Simulation summary

r2SCAN meta-GGA run on hexagonal Nd2Mn3Cu9As7 (P-6) finished: distance between the nearest copper and arsenic atoms = 2.44 angstrom, distance between the nearest manganese and arsenic atoms = 2.60 angstrom, distance between the nearest neodymium and arsenic atoms = 3.03 angstrom
r2SCAN meta-GGA run on orthorhombic CaLaRhPt (Amm2) finished: distance between the nearest rhodium and platinum atoms = 2.78 angstrom, distance between the nearest calcium and platinum atoms = 2.97 angstrom, distance between the nearest lanthanum and rhodium atoms = 2.97 angstrom